Pd<sub>2</sub>AuBi, (110) film, film thickness ~9 Å
functional: MS-PBEl
WF: 4.51 eV

Ag<sub>3</sub>Cu<sub>7</sub>(110) (space group P4mm, tetragonal), 7.7 Å thin film
functional: HSE
WF: 4.24 eV

Sc<sub>5</sub>Co<sub>4</sub>Ga(110) (space group P4/mmm, tetragonal), 8.8 Å thin film
functional: HSEsol
WF: 4.02 eV

AgSn<sub>2</sub>Bi(001) (space group Cmcm, orthorhombic), 8.5 Å thin film
functional: GAM
remark: doubtful
WF: 4.04 eV

Mg<sub>2</sub>CuNiGe<sub>2</sub>, (010) film, ~12 Å slab cut parallel to {001} of the tetragonal parent structure, with Zn occupying the outermost Mg sites
functional: GGA-PBEsol
WF: 4.42 eV

BaPt<sub>2</sub>Zn<sub>2</sub>(100) (space group I4/mmm, tetragonal), 8.6 Å thin film
functional: GGA-PBEsol
WF: 3.52 eV

AuCu<sub>2</sub>Zn, (100) film, ≈8 Å thick, Au → Pd substitution at the outermost Au sites
functional: HSE
WF: 4.39 eV

V<sub>3</sub>GaC(110) (space group Cmcm, orthorhombic), 11.3 Å thin film
functional: r2SCAN+SOC
WF: 3.68 eV

YNiGa<sub>2</sub>(001) (space group Cmcm, orthorhombic), 6.6 Å thin film
functional: SOGGA
WF: 3.98 eV

HfZrVS6 (space group Cm), sheet, 1 layer
functional: rVV10
WF: 6.07 eV

CaAs2 (space group P21/m), (010) surface, 7.5 Å film
functional: SCAN
WF: 4.02 eV

ZrRhCuIn, (110) film, ≈9 Å thick, Cu → Co substitution at the outermost Cu sites
functional: HSE12+SOC
WF: 3.98 eV

Co5NiAl6 (space group P2/m), (100) surface, 6.0 Å film
functional: HSE
WF: 4.81 eV

LaPtGa<sub>3</sub>(100) (space group I4mm, tetragonal), 4.3 Å thin film
functional: HSE
WF: 4.11 eV

Ti<sub>4</sub>AuC<sub>2</sub>As(11-20) (space group P-6m2, hexagonal), 4.6 Å thin film
functional: GGA-PBEsol
WF: 3.95 eV

Ag4Al3 (space group R3m), (11-20) surface, 7.3 Å film
functional: r2SCAN+D3(BJ)
WF: 4.28 eV

Mn<sub>2</sub>ZrGe<sub>2</sub>(100) (space group I4/mmm, tetragonal), 7.5 Å thin film
functional: r2SCAN+rVV10
WF: 4.52 eV

VRh<sub>8</sub>(110) (space group I4/mmm, tetragonal), 11.3 Å thin film
functional: GGA-PBEsol
WF: 4.99 eV

Mg<sub>4</sub>PtPdGe<sub>2</sub>(11-20) (space group P-6m2, hexagonal), 6.6 Å thin film
functional: MS-B86bl
WF: 3.97 eV

Sc<sub>5</sub>Ru<sub>4</sub>Rh(110) (space group P4/mmm, tetragonal), 6.7 Å thin film
functional: HSE
WF: 4.20 eV

BaZnBiSb (space group I4/mmm), (100) surface, 11.3 Å film
functional: GGA-PBEsol
WF: 3.78 eV

TiNi2Al (space group Fm-3m), (110) surface, 8.2 Å film
functional: GGA-PBEsol
WF: 4.31 eV

TaMn, (110) film, film thickness ~13 Å
functional: HSE12
remark: doubtful
WF: 4.85 eV

Ca<sub>3</sub>NiIn<sub>3</sub>Ge<sub>2</sub>(10-10) (space group P-62m, hexagonal), 18.9 Å thin film
functional: r2SCAN+rVV10
WF: 3.34 eV

NaIrS<sub>2</sub>(11-20) (space group P-3m1, trigonal), 3.6 Å thin film
functional: DFT-LDA
WF: 4.75 eV

Ti4Fe2As3 (space group Amm2), (010) surface, 22.1 Å film
functional: r²SCAN
remark: doubtful
WF: 3.82 eV

Ba<sub>3</sub>Zn<sub>2</sub>Ge<sub>4</sub>(001) (space group C2/m, monoclinic), 8.9 Å thin film
functional: r²SCAN
WF: 3.34 eV

CaCu2Al2 (space group P4/nmm), (100) surface, 4.1 Å film
functional: AM05
WF: 3.21 eV

MgAgSn(110) (space group F-43m, cubic), 9.1 Å thin film
functional: DFT-LDA
WF: 4.54 eV

MgLaNiAl(110) (space group Cmc2<sub>1</sub>, orthorhombic), 7.9 Å thin film
functional: GGA-PBEsol
WF: 4.02 eV

Rh<sub>2</sub>Pd(100) (space group I4/mmm, tetragonal), 4.0 Å thin film
functional: SOGGA
WF: 4.59 eV

CaPdZn2Ge (space group Imm2), (100) surface, 8.3 Å film
functional: GGA-PBEsol
WF: 3.53 eV